DFT (r2SCAN) predicts that Ge_i migration in rhombohedral perovskite AlLaO3 (path: the lowest for long-range travel along one line, charge +4) (remark: rough, as the host's stress is far from linear; a rival form or path lies close; not checked against measurements) has a lowest eigenvalue of the saddle-point elastic dipole tensor relative to the orientation-averaged ground state (positive for lattice expansion) of -3.4 eV, a middle principal value of the elastic dipole difference between the transition state and the orientational average of the ground state, positive for expansion of -1.3 eV and a max. principal value of the migration dipole tensor, transition state minus orientational average of the ground state (> 0 for expansion) of 24.2 eV.
hybrid DFT (HSE06) predicts that As_i migration in sinoite (Si2N2O) (path: the lowest for long-range travel along one line, charge +1) (remark: a change of spin could lower the barrier; a rival form or path lies close; not checked against measurements) has a lowest eigenvalue of the saddle-point elastic dipole tensor relative to the orientation-averaged ground state (positive for lattice expansion) of -4.0 eV, a middle principal value of the elastic dipole difference between the transition state and the orientational average of the ground state, positive for expansion of 0.4 eV and a max. principal value of the migration dipole tensor, transition state minus orientational average of the ground state (> 0 for expansion) of 3.9 eV.
DFT (r2SCAN) gives diffusion of the Ga_Zn-V_Zn complex in cubic ZnS (path: the lowest for long-range travel, charge -1) (remark: not checked against measurements) a lowest eigenvalue of the saddle-point elastic dipole tensor relative to the orientation-averaged ground state (positive for lattice expansion) of -5.8 eV, a middle principal value of the elastic dipole difference between the transition state and the orientational average of the ground state, positive for expansion of -3.2 eV and a max. principal value of the migration dipole tensor, transition state minus orientational average of the ground state (> 0 for expansion) of 2.4 eV.
hybrid DFT (HSE06) gives B_i migration in zircon-type ZrSiO4 (path: the lowest for long-range travel, charge -1) (remark: a rival form or path lies close; not checked against measurements) a lowest eigenvalue of the saddle-point elastic dipole tensor relative to the orientation-averaged ground state (positive for lattice expansion) of -18.1 eV, a middle principal value of the elastic dipole difference between the transition state and the orientational average of the ground state, positive for expansion of -7.0 eV and a max. principal value of the migration dipole tensor, transition state minus orientational average of the ground state (> 0 for expansion) of 8.6 eV.